Computed values

Crystal	System	Method	Remark	Result
bare W(110)	HfCl4 adsorbed on a full inhibitor layer of 1-octanethiol (bound by OctSH → C8H17S* + ½ H2; 6.1 per nm²), less one molecule per cell,, 1.48 nm² cell	optB88-vdW//r2SCAN+rVV10	not checked against measurements	molecular adsorption energy, E(surface + molecule) − E(surface) − E(molecule) -0.42 eV
clean ruthenium (0001) surface	inhibitor layer of benzenethiol (bound by PhSH → C6H5S* + ½ H2), A = 1.57 nm², θ = 0.6 molecules nm⁻²	r2SCAN+rVV10	-	E_vac − E_F 4.55 eV
amorphous HfO2 with 6.7 OH per nm² on which Mo(cht)(CO)3 has adsorbed as Mo(cht)(CO)2* with release of CO	reaction Mo(cht)(CO)2* + H2 → Mo(cht)(CO)2(H2) (which leaves the surface), 1.19 nm² periodic slab model	HSE06-D3(BJ)//r2SCAN+rVV10	not checked against measurements; a higher saddle may lie on the way; one patch of a glass that a learned potential made; the precursor's own reaction is doubtful; the reference surface relaxed to a lower form; the surface rearranged as it relaxed	activation energy from the adsorbed state 0.75 eV; energy of the transition state with respect to the separated reactants 0.62 eV
pristine TiC(100)	reaction [C4H9S]* + Ru(tmm)(CO)3 → [C4H9S]Ru(tmm)(CO)2* + CO (Ru(tmm)(CO)3 = tricarbonyl(trimethylenemethane)ruthenium) at a full inhibitor layer of butanethiol (bound by BuSH → C4H9S* + H*; 2.5 per nm²), less one molecule per cell,, 1.21 nm² slab cell, gas phase at 10 Pa	transition-state theory on optB88-vdW//r2SCAN+rVV10	not checked against measurements; with estimated vibrations	k_B T² d ln k/dT for the reaction from the adsorbed state at 250 °C 1.67 eV; decadic logarithm of the rate coefficient in s⁻¹ for reaction out of the adsorbed state at 250 °C -3.0; base-10 logarithm of the reverse rate coefficient in s⁻¹ at 250 °C 9.3; Arrhenius activation energy for desorption of the gaseous product at 250 °C 0.70 eV; 250 °C desorption rate constant of the gaseous product, as log10(k/s⁻¹) 9.6; log10 of the reaction probability at 250 °C -9.2
pristine TiN(100)	SiH3(NSi2H6) adsorbed on a full inhibitor layer of butanethiol (bound by BuSH → C4H9S* + ½ H2; 5.6 per nm²), less one molecule per cell,, 1.78 nm² slab cell, gas phase at 10 Pa	transition-state theory on r2SCAN+rVV10	not checked against measurements; its electronic state is in doubt; the reference layer relaxed to a lower form; with estimated vibrations	lg θ_eq for molecular adsorption at 250 °C, with no reactions considered -9.2
amorphous SiO2 with 4.1 OH per nm²	reaction O-H* + HfCl4 → O-HfCl3* + HCl at a full inhibitor layer of (dimethylamino)dimethyl(octyl)silane (bound by SiMe2(nOct)(NMe2) + H* → SiC10H23* + C2H7N; 2.8 per nm²), less one molecule per cell,, 1.45 nm² cell, gas at 10 Pa	transition-state theory on rev-vdW-DF2//r2SCAN+rVV10	not checked against measurements; an unconfirmed saddle; one patch of a glass that a learned potential made; the reference layer relaxed to a lower form; the separated products may be too high; the slab has a lower form; with estimated vibrations	log10 of the net rate per site in s⁻¹ at 150 °C, ignoring competing reactions -1.3; log10 of the net rate per site in s⁻¹ at 250 °C, ignoring competing reactions -1.2; log10 of the net rate per site in s⁻¹ at 350 °C, ignoring competing reactions -1.0
clean copper (111) surface	reaction Hf(MeCp)2Me2 → C14H19Hf* + H* (by C-H scission; Hf(MeCp)2Me2 = dimethylbis(methylcyclopentadienyl)hafnium) at a full inhibitor layer of butanethiol (bound by BuSH → C4H9S* + ½ H2; 6.1 per nm²), less one molecule per cell,, 1.48 nm² periodic slab model	optB88-vdW//r2SCAN+rVV10	not checked against measurements; a product has no bond to the surface, and might desorb	adsorbed-product state energy with respect to the isolated reactants 0.85 eV
bare Mo(110)	(tert-butylimido)tris(dimethylamido)tantalum adsorbed on a full inhibitor layer of butanethiol (bound by BuSH → C4H9S* + ½ H2; 5.9 per nm²), less one molecule per cell,, 1.54 nm² cell, gas at 10 Pa	transition-state theory on r2SCAN+rVV10	not checked against measurements; its electronic state is in doubt; with estimated vibrations	lg θ_eq for molecular adsorption at 250 °C, with no reactions considered -10.4